Calculated properties

| Compound | Case | Method | Remark | Reaction energy Er for occupying the vacant O site from ½N2 (charge state going from 0 to -1, electron chemical potential at the CBM, negative if downhill) [eV] | Reaction energy Er for occupying the vacant O site from ½N2 (charge state going from +2 to -1, electron chemical potential at the CBM, negative if downhill) [eV] |
|---|---|---|---|---|---|
| N on O's site in amorphous InGaZnO4 | at an O site originally bonded to Ga at 1.83 Å, Ga at 1.85 Å, Zn at 1.96 Å | HSE06 (relaxed in HSE06) | a learned potential made the glass; not checked against measurements, and a related check on crystals missed; one site in one model | 0.08 | 0.00 |